Calculated properties

Within HSE06, a strontium–nitrogen defect pair (Sr_Hf–N_O) in ordered Hf₀.₅Zr₀.₅O₂ in Pc (polar orthorhombic phase, Hf and Zr in alternate (001) planes, charge 0, spin 1/2, on the O site with 2 Hf and 1 Zr at a mean 2.11 Å, about C1 symmetry, nucleus: Sr with 7 O at 2.34 to 2.93 Å and 1 N at 2.70 Å, part of the defect, 2.7 Å from the atom with the most spin) (remark: the isotropic part lacks core polarization) is found to have a strontium-87 hyperfine tensor eigenvalue closest to zero of 0.07 MHz, a ⁸⁷Sr principal hyperfine coupling constant of intermediate magnitude of 0.92 MHz and a ⁸⁷Sr principal hyperfine coupling constant of largest magnitude of 1.14 MHz.